DFT results

- initially bare NiSi(010), in the setting Pnma, whose b is the shortest axis, after adsorbing 10.6 I per nm², 1.13 nm² cell: r2SCAN+rVV10 (remark: a rebuilt layer, which a real surface needn't reach; from a provisional projection; the starting surface has a lower form) mean I-Si ICOHP (added I bonded to 1 Si) -5.11 eV, mean I-Si bond order ICOBI (added I bonded to 1 Si) 0.91